Calculated properties

[HSE06+D3] CaClI (space group C2/m), -3% uniaxial strain along [001]: volume = 35 Å3/atom
[r²SCAN] InNbO4 (space group Pnc2, orthorhombic), +2.4% biaxial strain in the (001) plane: energy difference ΔE with respect to the unstrained lattice = 12.78 meV/atom, mean in-plane stress (negative in compression) = 6.951 GPa
[r²SCAN] Mo2Ru3Al (space group Cmmm, orthorhombic), on the lattice of Nb2Ru3Al: theoretical E_gap = 0.0 eV
[HSE] Ca2SrWO6 (space group C2/m, monoclinic): bulk modulus B0 = 114 GPa
[HISS] CaYB2O6 (space group R-3, rhombohedral): volume = 12 Å3/atom
[GGA-PBEsol] Ba2CaS3 (space group Immm, orthorhombic): theoretical E_gap = 2.0 eV
[r²SCAN] TiRh2Pd (space group P4/mmm): cell parameter a = 3.882 Å, length of lattice vector c = 3.763 Å, volumetric mass density = 10.55 g cm⁻³, average nearest-neighbour interatomic distance = 2.703 Å
[HSE06+BSE] AlB4N5 (space group I-4m2, tetragonal), -0.75% biaxial strain in the (001) plane: electron–hole binding energy of the lowest direct excitonic state = 0.385 eV, n_BSE(589 nm) = 2.145
[r²SCAN] Hg3Zn3S2Te4 (space group P3m1) (remark: without LO-TO splitting): highest phonon wavenumber at q = 0 (without LO–TO splitting) = 309 1/cm
[GGA-PBEsol] TaCr2Mn (space group F-43m, cubic): theoretical E_gap = 0.0 eV
[r²SCAN] SnZn4Se5 (space group Imm2), +1% biaxial strain in the (001) plane, other dimensions held: total (electronic + ionic) dielectric constant = 12
[r²SCAN] ScGa3Al2 (space group P-3m1, trigonal): volumetric mass density = 4.973 g cm⁻³, average nearest-neighbour interatomic distance = 2.702 Å, cell parameter a = 4.471 Å, length of lattice vector c = 5.941 Å, average of the 14 shortest interatomic distances from the Sc site = 3.027 Å
[r²SCAN] Rb2PbZnF6 (space group Fm-3m, cubic), at 5 GPa: volume = 16 Å3/atom
[HSE] RbTaO3 (space group Cmmm, orthorhombic): E_f = -2.7 eV atom⁻¹
[GGA-PBEsol] K2PtS2 (space group Cmc21) (remark: without LO-TO splitting): highest phonon wavenumber at q = 0 (without LO–TO splitting) = 352 1/cm
[GGA-PBEsol] Cu5Sn (space group P2/m, monoclinic): average DOS within approximately ±0.4 eV of the Fermi level = 0.289 states/eV per atom, Γ-point frequency of the computational cell's topmost phonon branch = 237.2 1/cm
[HSE] SrCuGe (space group P6_3/mmc, hexagonal), +0.8% biaxial strain in the (11-20) plane: average DOS within approximately ±0.2 eV of the Fermi level = 0.435 states/eV per atom, energy difference ΔE with respect to the unstrained lattice = 0.522 meV/atom, mean in-plane stress (negative in compression) = 0.572 GPa
[GGA-PBEsol] MgPtO3 (space group Cmcm, orthorhombic): lowest optical phonon frequency at Γ (imaginary shown as negative) = 87.90 1/cm, direction-averaged optical dielectric constant = 7.160, polarization-averaged long-wavelength refractive index = 2.676
[vdW-DF-cx] LaYO2BrI (space group Imm2, orthorhombic): Γ-point frequency of the computational cell's topmost phonon branch = 564.5 1/cm
[PET-MAD-S 1.6 (machine-learned potential)] V2BC (space group Amm2): lowest optical phonon frequency at Γ (imaginary shown as negative) = 284.5 1/cm
[HSE] La2Rh2Ag (space group P2/m, monoclinic): E_f = -0.7 eV atom⁻¹
[PET-OMat-S (machine-learned potential)] Al3GaO6 (space group Pc): volume = 9 Å3/atom
[optB88-vdW] LaZn2Ge2 (space group P-3m1, trigonal): E_f = -0.4 eV atom⁻¹
[GGA-PBEsol] ordered K0.5Na0.5NbO3 (space group R3m, rhombohedral) (remark: doubtful: two programs disagree under PBEsol): total (electronic + ionic) dielectric constant = 61; vs measured: K0.5Na0.5NbO3 (alloy, Amm2): static permittivity = 490 (ceramic, hot pressed)